DFT results

An O atom (bonded to 4 Zn; 3.55 Å from the defect) at interstitial H (charge +1; as a hydroxyl; nearest metals Zn at 2.4 Å, Zn at 2.6 Å, Zn at 2.6 Å, Zn at 3.0 Å and Ga at 3.0 Å) in amorphous Ga-Zn-O with Ga:Zn = 1:5 was studied in LAK on r²SCAN geometries (remark: such values missed their lab check; a learned potential made the glass), where its ¹⁷O C_Q equals 3.13 MHz. An O atom (bonded to 3 Ga; 3.68 Å from the defect) at interstitial H (charge -1; as a hydroxyl; nearest metals Ga at 2.4 Å, Ga at 2.4 Å, Ga at 2.8 Å, Ga at 3.2 Å and Ga at 3.4 Å) in Ga2O3 in the amorphous state was studied in HSE06 on r²SCAN geometries (remark: such values missed their lab check; a learned potential made the glass; metals trap two of the electrons, and in HSE06 such forms are almost never as stable as charge +1; includes a lasting rearrangement of the glass), where its ¹⁷O C_Q equals -3.41 MHz.